Calculated properties

With optB88-vdW, we obtain for NaKO in Cmmm an energy of mixing from K2O and Na2O in the P42/mnm structure of 11.54 meV/atom. Calculations on ordered K1.25Na0.75O in Imm2 with HSE06 yield an energy of mixing from K2O and Na2O in the P42/mnm structure of 20.43 meV/atom. With PBEsol, we obtain for KNa7O4 in Imm2 an energy of mixing from K2O and Na2O in the P42/mnm structure of 14.03 meV/atom.